DFT results

According to rev-vdW-DF2, a single Ni-for-Co substitution 3.8 Å under the terminating Si plane of CoSi2(111) has a Ni height above the topmost atoms of the clean surface of -3.77 angstrom, an off-center displacement of Ni of 0.01 angstrom, a shortest Ni–Si distance of 2.34 angstrom, a Bader charge on Ni of -1.06 e and a Δr_max (host atoms) of 0.05 angstrom.

According to rev-vdW-DF2, a single nickel atom substituted into the ruthenium lattice 2.1 Å beneath the (0001) face has a Ni height above the topmost atoms of the clean surface of -2.08 angstrom, an off-center displacement of Ni of 0.03 angstrom, a shortest Ni–Ru distance of 2.58 angstrom, a Bader charge on Ni of 0.04 e and a Δr_max (host atoms) of 0.03 angstrom.

According to rev-vdW-DF2, Ni in place of one Si atom in the top plane of the Si-terminated MnP-type RhSi(011) surface (lattice parameters b < a < c) has a Ni height above the topmost atoms of the clean surface of 0.23 angstrom, an off-center displacement of Ni of 0.29 angstrom, a shortest Ni–Si distance of 2.37 angstrom, a shortest Ni–Rh distance of 2.49 angstrom, a Bader charge on Ni of 0.03 e and a Δr_max (host atoms) of 0.16 angstrom.